Calculated properties

[LC-ωPBE] an O vacancy near the interface of amorphous Al2O3 on amorphous SiO2, 6.1 Å into the amorphous SiO2 from interface 1, total charge 0, reaction: among the atoms of Si-Si + a free H atom, a step that forms Si-H (remark: one path at one site in one model; not checked against measurements): energy of the initial state relative to the neutral site alone and a free H atom = 0.03 eV, energy of the final state relative to the neutral site alone and a free H atom = -3.48 eV